ZnAu$_2$SnTe$_4$ (I$\bar{4}$2m, no. 121), face: (0 0 1)
functional: a learned potential, on slabs that it relaxed and DFT didn't
⟨γ⟩_Wulff (MLIP-relaxed slabs, not DFT-relaxed): 0.31 J m⁻²
area fraction of the dominant facet family in the Wulff shape (MLIP-relaxed slabs, no DFT relaxation): 41 %
flatness of the Wulff polyhedron based on surface slabs relaxed only with a machine-learned force field: 1.7
equilibrium crystal shape (ECS) elongation from MLFF-relaxed slabs without DFT relaxation: 1
sphericity Ψ of the Wulff construction from slabs optimized with a machine-learned interatomic potential and not with DFT: 0.89
{001} contribution to the surface area of the equilibrium crystal shape (ECS), from slabs optimized with an ML potential rather than DFT: 41 %

RbNaSm2O4 (P63/mmc)
functional: r²SCAN
density ρ: 5.99 g/cc
decomposition energy ΔE$_d$ (compound minus competing phases): 18 meV/atom

La-438 (I4/mmm, no. 139)
functional: r2SCAN+U
density ρ: 6.87 g/cc
decomposition energy ΔE$_d$ (compound minus competing phases): 122 meV/atom

CsRbTlAlO$_4$ (I$\bar{4}$, no. 82)
functional: r²SCAN
formation energy from the elements: -1.89 eV/atom

(312) Pt$_2$NiAl surface (I4/mmm, no. 139)
functional: r2SCAN+rVV10
γ$_{surf}$: 2.48 J m⁻²

β-Al2Te3 (P21/c), Sb on Te's site
functional: the study of a defect (r2SCAN+rVV10, along one configuration coordinate)
room-temperature linewidth of the acceptor emission band: 0.24 eV
total Huang-Rhys (HR) factor of the defect centre: 5.1

AlGeSe (R$\bar{3}$m, no. 166)
functional: G0W0 with spin-orbit coupling
calculated bandgap energy: 0.96 eV

HgZn$_4$SeS$_4$ (I$\bar{4}$, no. 82)
functional: r2SCAN+rVV10
G: 29 GPa
elastic modulus: 77 GPa

(310) Cu$_3$Ir$_4$O$_{12}$ surface (Im$\bar{3}$, no. 204)
functional: RPBE
H adsorption energy (RPBE): -1.30 eV

CsIr2P2 (I4/mmm), (001) surface
functional: r2SCAN+rVV10
γ$_{surf}$: 0.51 J m⁻²

RaMo6O12 (I4/m), (100) surface
functional: r²SCAN
remark: on (100), next to Mo and O
E$_{FS}$(H$_2$ dissociation, adjacent fragments, r²SCAN): -0.79 eV

NiPd$_2$Si$_3$ (P2$_1$/c, no. 14)
functional: r²SCAN
K$_0$: 169 GPa